r²SCAN gives a calcium interstitial defect in beta-N<sub>4</sub>Si<sub>3</sub> (minimum-energy geometry along the jump path) (remark: not checked against measurements) a lowest diagonal component of the elastic dipole tensor in its principal axes, for charge state +2 and a Fermi level at the valence band edge (positive if it swells the crystal) of -2.5 eV, a middle eigenvalue of the elastic dipole tensor, charge state +2, E<sub>F</sub> at the valence band maximum (positive for lattice expansion) of 11.9 eV and a largest elastic dipole eigenvalue at charge +2, Fermi energy at the valence-band maximum (positive if the lattice expands) of 11.9 eV. non-spin-polarized r2SCAN+rVV10//rev-vdW-DF2 gives the breakup of surface-bound SiH<sub>2</sub>CH<sub>3</sub> into adsorbed CH<sub>3</sub> and SiH<sub>2</sub> fragments on the (210) face of TiSi (remark: the same calculation in rev-vdW-DF2 missed its lab check; these minima needn't be the lowest) a forward reaction barrier relative to the local minimum directly before the TS of 1.023 eV and a reverse barrier from the local minimum just after the transition state of 0.317 eV.